DFT results

Q: What does r²SCAN give for wurtzite CdSe (P63mc) with Al on 2.78% of the Cd sites (4.9×10²⁰ cm⁻³) (periodic array of neutral dopants, at the undoped r2SCAN+rVV10 lattice) (remark: the same calculation in HSE06 missed its lab check)?
A: The change from spin-orbit coupling in the optical effective mass (undoped host with as many electrons in rigid bands) is 0.0 %.

Q: What does r²SCAN give for GaP (space group F-43m) doped with Ge to 1.5×10²¹ cm⁻³ (6.25% substitution of Ga) (periodic array of neutral dopants, at the undoped r2SCAN lattice) (remark: the same calculation in HSE06 missed its lab check)?
A: The change from spin-orbit coupling in the optical effective mass (undoped host with as many electrons in rigid bands) is 0.0 %.

Task: estimate the r²SCAN result for wurtzite CdS, space group P6₃mc (No. 186), doped with Br at 2.78% of the S sites (5.5×10^20 cm^-3) (periodic array of neutral dopants, at the undoped r2SCAN+rVV10 lattice) (remark: the same calculation in HSE06 missed its lab check).
Answer: change from spin-orbit coupling in the optical effective mass (undoped host with as many electrons in rigid bands) 0.0 %

Q: What does r²SCAN give for wurtzite CdSe (P63mc) with Br on 6.25% of the Se sites (1.1×10²¹ cm⁻³) (periodic array of neutral dopants, at the undoped r2SCAN+rVV10 lattice) (remark: the same calculation in HSE06 missed its lab check)?
A: The change from spin-orbit coupling in the optical effective mass (undoped host with as many electrons in rigid bands) is 0.0 %.